Calculated properties

Q: What does PBEsol (partly with r2SCAN force constants) + T-matrix and Boltzmann transport give for Mn replacing C in zincblende SiC (q = +2, spin moment 3 μB, Mn relaxed off-site into an interstitial-vacancy-like configuration, without phonon-carrier scattering) (remark: the same calculation in r2SCAN missed its lab check on dopants that give free carriers; the defect's scattering is probably a little low; leaves out scattering by the defect's spin or reorientation; may not be converged in the phonon mesh; from a small supercell, whose images affect the defect strongly)?
A: The defect concentration giving Δκ_L/κ_L,0 = −10% at 300 K is 2e+18 cm^-3 and the defect concentration giving Δκ_L/κ_L,0 = −50% at 300 K is 3.1e+19 cm^-3.